First-principles data

Within HSE06 on r2SCAN+rVV10 geometries, a freestanding (001)-oriented HfO2 thin film 6 cation layers thick, cut from the ferroelectric orthorhombic Pca2_1 phase (P ∥ c, 1×2 cell, 1 O²⁻ moved (P− face → P+ face) per 52 Å²) (remark: not checked against measurements; the k-mesh can miss a band edge) is found to have a bulk-referenced electron affinity (positive polarization face) of 2.25 eV and an electron affinity from the bulk CBM at the negative polar surface of 2.74 eV.
Within r2SCAN+rVV10, a free-standing Hf0.5Zr0.5O2 slab (parent phase: tetragonal P42/nmc, orientation: (110), cation layers: 2) (2 H2O adsorbed on each side of the slab per 26 Å² cell, Hf and Zr on alternating planes, indexed to a 3.6 × 3.6 × 5.2 Å bulk cell) (remark: not checked against measurements; sensitive to the arrangement of H; the k-mesh can miss a band edge) is found to have an electron affinity measured from the bulk E_C to the mean of the two surface vacuum levels of 1.10 eV.